Simulation summary

formula; symmetry; functional; remark; lowest optical phonon at the zone centre (negative if imaginary) [cm⁻¹]
hcp Ru; P63/mmc; GFN1-xTB (tight binding); -; 157.4
tetragonal Al3 Fe2 Pt1; P4/mmm; SOGGA; -; 114.1
tetragonal Cd1 Ta8; I4/mmm; PET-OMAD-S (machine-learned potential); -; 54.08
tetragonal Hg3 Se1 Te2; I-4m2; PET-OMat-S (machine-learned potential); -; 24.64
tetragonal Co1 Ta5 V4; P4/mmm; PET-OMat-S (machine-learned potential); -; 35.58
tetragonal La1 Mn2 Sn2; I4/mmm; MACE-MPA-0 (machine-learned potential); not the ground state; 76.13
tetragonal Co2 Pt1 Sc1; P4/mmm; DFT (PBEsol); doubtful: it relaxed to a cell whose proportions differ from the given one's by over 8%; 124.3
orthorhombic Mo5 Ta1 Ti1; Fmm2; EAM (force field); -; 51.08